When SiH4(a) → SiH3(a) + H(a) on the Mo(111) facet is calculated with harmonic transition-state theory on optB88-vdW//rev-vdW-DF2 (remark: the same calculation in rev-vdW-DF2 missed its lab check on barriers; it probably has a faster way to split; no saddle was found on the path), the lg(k_rev/s⁻¹) at 300 °C, site-normalised, unit coverages is -0.1 and the log10 γ at 300 °C, γ = reaction probability per gas-surface collision is 0.0.
When the reaction Mo(CO)5* → Mo(CO)4* + CO* on Si-terminated hexagonal MoSi2(10-11) is calculated with harmonic transition-state theory on optB88-vdW//rev-vdW-DF2 (remark: the same calculation in rev-vdW-DF2 missed its lab check on barriers), the lg(k_rev/s⁻¹) at 300 °C, site-normalised, unit coverages is 3.6.
We ran harmonic transition-state theory on rev-vdW-DF2 on TiCl3(ads) → TiCl2(ads) + Cl(ads) on TiSi2(111) (C54 phase, Si termination, Si precoverage 13.2 nm⁻²) (slab area 1.36 × 10⁻¹⁴ cm² per cell) (remark: this method missed its lab check on clean surfaces' barriers; the surface itself rearranges; an adsorbed state may be short-lived; the search may have missed a lower arrangement of the layer) and found that its lg(k_rev/s⁻¹) at 300 °C, site-normalised, unit coverages is 5.0.
When CHOH(a) → COH(a) + H(a) on the Ru(10-11) facet is calculated with harmonic transition-state theory on r2SCAN+rVV10//rev-vdW-DF2 (remark: the same calculation in rev-vdW-DF2 missed its lab check on barriers), the lg(k_rev/s⁻¹) at 300 °C, site-normalised, unit coverages is 0.9.
When the reaction Mo((CH3)3CNH2)((CH3)3CN)(NH2)* → Mo((CH3)3CN)(NH2)* + (CH3)3CNH2* on Mo/N-terminated β-Mo2N(001) is calculated with harmonic transition-state theory on r2SCAN+rVV10//rev-vdW-DF2 (remark: the same calculation in rev-vdW-DF2 missed its lab check on barriers; the program warned about an electronic state; the saddle is mainly another motion than the bond's breaking), the lg(k_rev/s⁻¹) at 300 °C, site-normalised, unit coverages is 4.3.
We ran harmonic transition-state theory on optB88-vdW//rev-vdW-DF2 on H2O(ad) + O(ad) → 2 OH(ad) on (111)-oriented Rh (remark: the same calculation in rev-vdW-DF2 missed its lab check on barriers) and found that its lg(k_rev/s⁻¹) at 300 °C, site-normalised, unit coverages is 12.2.